Computed values

Within GGA-PBEsol, HgRb2Se2 [I4/mmm] is found to have a reciprocal of the direction-averaged inverse hole effective mass of 1.009 m0, a polycrystalline shear modulus in the Voigt-Reuss-Hill approximation of 3.83 GPa, an aggregate Young's modulus Y (VRH) of 10.49 GPa, an elastic stiffness coefficient c11 of 22.39 GPa and an elastic stiffness coefficient c12 of 12.43 GPa.
Within HSE06+D3(BJ), ThMgI4Br2 [C2/m] is found to have a reciprocal of the direction-averaged inverse hole effective mass of 1.400 m0, a polycrystalline shear modulus in the Voigt-Reuss-Hill approximation of 7.76 GPa, an aggregate Young's modulus Y (VRH) of 19.55 GPa, a highest phonon frequency at q = 0 for the cell used in the calculation of 281.4 cm-1, a formation energy referenced to the P-31m phases of MgThI6 and MgThBr6 of 3.208 meV per atom and a ν_H of 0.261.
VAlCa2O6 [Fm-3m] was studied in AM05, where its reciprocal of the direction-averaged inverse hole effective mass equals 1.049 m0.
Within HSE, GaAl4N3O3 [Pmm2] is found to have a reciprocal of the direction-averaged inverse hole effective mass of 0.879 m0, a polycrystalline shear modulus in the Voigt-Reuss-Hill approximation of 69.36 GPa, an aggregate Young's modulus Y (VRH) of 177.3 GPa, a highest phonon frequency at q = 0 for the cell used in the calculation of 1033 cm-1, a formation energy referenced to the Pmm2 phases of Al5N3O3 and Ga5N3O3 of -39.24 meV per atom and a ν_H of 0.278.
Within MVS, AlNbO4 (aluminium niobate) [P21/c] is found to have a reciprocal of the direction-averaged inverse hole effective mass of 2.834 m0.
AlGaZnSeTe3 [P1] was studied in r2SCAN+SOC, where its reciprocal of the direction-averaged inverse hole effective mass equals 0.290 m0.
Cs2RbOCl [P4/mbm] was studied in LDA (VWN), where its reciprocal of the direction-averaged inverse hole effective mass equals 0.994 m0.
ordered PbS0.8Se0.2 [C2/m] was studied in r²SCAN (remark: doubtful), where its reciprocal of the direction-averaged inverse hole effective mass equals 0.147 m0.